* Be1 F5 Rb3 (No. 140): r2SCAN average atomic basin volume of rubidium from Bader analysis 24.5 Å3, average atomic basin volume of beryllium from Bader analysis 1.3 Å3, average atomic basin volume of fluorine from Bader analysis 16.1 Å3